formula & space group & system & method & remark & substitutional energy [eV] \\
\hline
Ag2GaSnSe4 & I-4 & Li substituting for Ag (site 1 of 2), 1 in 10 & optB86b-vdW & doubtful: it includes the strain energy of another functional's geometry & -1.90 \\
EuIrAl4Si2 & P4/mmm & La substituting for Eu, 1 in 4 & PBEsol & - & -0.33 \\